First-principles data

We ran HSE06 on oxygen-vacancy–fluorine complex near the interface of an amorphous Al2O3 film on amorphous SiO2 (depth in a-SiO2 = 1.7 Å, relative to interface 1) (remark: one site in one model; includes a wider rearrangement of the stack; not checked against measurements) and found that its binding energy (positive if bound) relative to a free F atom (Fermi level at the CBM of amorphous Al2O3) is 5.18 eV.